{"formula": "As DB (AsGaIn back-bonded) near Al₂O₃/In₀.₅Ga₀.₅As(001) with As termination", "case": "1.3 Å into the In0.5Ga0.5As from interface 1, the upper As-terminated (001) face of In0.5Ga0.5As against Al2O3, total charge 0, reaction: As• + NH3 → As-NH2 + H", "xc": "HISS", "remark": "one path at one site in one model; the dangling bond's spin starts on another atom; the molecule starts bonded to another atom; the released atom ends up bonded, not free; an end point may not be fully relaxed; may include a change elsewhere in the stack; more than one step, with one saddle converged; not checked against measurements", "forward reaction barrier [eV]": 3.22}